a shorted capacitor of polar (Pca21) Hf0.5Zr0.5O2 (001) between N-ended TiN(111) electrodes, 8 cation planes thick, ordered alloy, rock-salt TiN strained to fit the film, abrupt single-domain model, polarization counted from cubic fluorite, with 1/2 O removed for each outermost cation at its top interface, polarized away from the top interface, at the interface that the polarization points away from / r2SCAN+rVV10 (remark: not checked against measurements) / areal density of contacts from the film's Hf to the electrode's N: 5.0 per nm² / shortest length of contacts from the film's Hf to the electrode's N: 2.11 Å / mean length of contacts from the film's Hf to the electrode's N: 2.31 Å / areal density of contacts from the film's Zr to the electrode's N: 5.0 per nm² / shortest length of contacts from the film's Zr to the electrode's N: 2.18 Å / mean length of contacts from the film's Zr to the electrode's N: 2.31 Å